## IrSi [Pnma], interstitial He, most stable site, He next to 4 Si and 5 Ir
r2SCAN meta-GGA results
minimum He-Si distance: 2.07 Å
minimum He-Ir distance: 2.47 Å
distance from He to the nearest ideal Si lattice site: 1.93 Å